{"compound": "zinc-blende gallium arsenide", "system": "vanadium dopant on a Ga site, charge 0, spin 1, about Td symmetry, nucleus: As with 4 Ga at 2.45 to 2.46 Å, 6.18 Å from the atom with the most spin, mean of 12 alike", "method": "PBEsol on HSE06 geometries", "eQV_zz/h at the ⁷⁵As nucleus [MHz]": 2.36, "∫(ρ↑ − ρ↓) dV over the atom's Voronoi cell [electrons]": -0.003}